DFT results

[DFT-r2SCAN] cubic O3Y2 in Ia-3, #206, substitutional Si on the Y site neighboring interstitial O, lowest-energy configuration for each charge state (remark: the pair may not be bound; not checked against measurements): relaxation volume (charge state -3, electron reservoir at the VBM) = 10.0 Å³, charge-state -3 relaxation volume, Fermi level pinned to the conduction band edge = -3.1 Å³, biaxial strain coefficient of the defect formation energy ((001) plane, tensile positive), lowest value over all orientations, charge state -3, Fermi energy at the valence-band edge = -159 meV/%, largest (most positive) strain derivative of the formation energy among defect orientations, (001) biaxial tension, charge state -3, Fermi level at the valence band maximum = -53 meV/%, rate of change of the formation energy with uniaxial-stress tensile strain along [110], q = -3, Fermi energy at the valence band edge, lowest value over orientations = -113 meV/%, strain coefficient of the formation energy (tension positive) for uniaxial loading along [110] with free lateral relaxation, most positive over orientations, charge -3, Fermi level at E_V = 31 meV/%
[DFT-HSE06] zircon-type O4SiZr, substitutional La on the Zr site neighboring substitutional P on the Si site, lowest-energy configuration for each charge state (remark: not checked against measurements): relaxation volume (charge state -2, electron reservoir at the VBM) = 23.1 Å³, charge-state -2 relaxation volume, Fermi level pinned to the conduction band edge = 14.3 Å³, strain derivative of the defect formation energy, dE_f/dε, for biaxial tension in the (001) plane, q = -2, E_F at the VBM = -339 meV/%, rate of change of the formation energy with uniaxial-stress tensile strain along [100], q = -2, Fermi energy at the valence band edge, lowest value over orientations = -163 meV/%, strain coefficient of the formation energy (tension positive) for uniaxial loading along [100] with free lateral relaxation, most positive over orientations, charge -2, Fermi level at E_V = -161 meV/%
[DFT-r2SCAN] Al2Au in Fm-3m, #225, He(i) migration, He kick-out mechanism on the Al sublattice, rate-limiting saddle for three-dimensional diffusion, 1 Al and 1 Au around He, host Al relaxed off-site (remark: rough, from a coarse k-mesh): defect relaxation volume = 11.4 Å³
[DD-r²SCAN] α-quartz SiO2 in P3221, Mg on Si's site next to interstitial Na, in its lowest form at each charge (remark: not checked against measurements): relaxation volume (charge state -1, electron reservoir at the VBM) = 33.7 Å³, charge-state -1 relaxation volume, Fermi level pinned to the conduction band edge = 13.1 Å³, strain derivative of the defect formation energy, dE_f/dε, for biaxial tension in the (001) plane, q = -1, E_F at the VBM = -182 meV/%, rate of change of the formation energy with uniaxial-stress tensile strain along [100], q = -1, Fermi energy at the valence band edge, lowest value over orientations = -129 meV/%, strain coefficient of the formation energy (tension positive) for uniaxial loading along [100] with free lateral relaxation, most positive over orientations, charge -1, Fermi level at E_V = -44 meV/%
[DD-r²SCAN] AsGa, Ga on the As site neighboring substitutional S on the As site, lowest-energy configuration for each charge state: relaxation volume (charge state -1, electron reservoir at the VBM) = 2.1 Å³, charge-state -1 relaxation volume, Fermi level pinned to the conduction band edge = -16.1 Å³, biaxial strain coefficient of the defect formation energy ((001) plane, tensile positive), lowest value over all orientations, charge state -1, Fermi energy at the valence-band edge = -15 meV/%, largest (most positive) strain derivative of the formation energy among defect orientations, (001) biaxial tension, charge state -1, Fermi level at the valence band maximum = -3 meV/%, rate of change of the formation energy with uniaxial-stress tensile strain along [110], q = -1, Fermi energy at the valence band edge, lowest value over orientations = -11 meV/%, strain coefficient of the formation energy (tension positive) for uniaxial loading along [110] with free lateral relaxation, most positive over orientations, charge -1, Fermi level at E_V = 0 meV/%
[DFT-HSE06] α-Al2O3, substitutional Ge on the Al site neighboring substitutional Zr on the Al site, lowest-energy configuration for each charge state (remark: not checked against measurements): V_rel (q = 0) = 20.0 Å³, rate of change of formation energy with (001) in-plane biaxial tensile strain at charge 0 = -564 meV/%, ∂E_form/∂ε for [100] uniaxial loading with free lateral relaxation, tensile strain positive, charge 0 = -198 meV/%
[DFT-r2SCAN] NV in P-6m2, #187, F interstitial, F at its preferred site, with 3 V and 6 N in its coordination shell (remark: rough, from a coarse k-mesh): defect relaxation volume = 10.2 Å³
[DFT-r2SCAN] sinoite (N2OSi2), substitutional Sc on the Si site, lowest-energy configuration for each charge state (remark: not checked against measurements): relaxation volume (charge state -1, electron reservoir at the VBM) = 15.5 Å³, charge-state -1 relaxation volume, Fermi level pinned to the conduction band edge = 4.8 Å³, strain derivative of the defect formation energy, dE_f/dε, for biaxial tension in the (001) plane, q = -1, E_F at the VBM = -246 meV/%, slope of defect formation energy vs. tensile strain, uniaxial stress along [100], charge -1, Fermi level at the valence band edge = -140 meV/%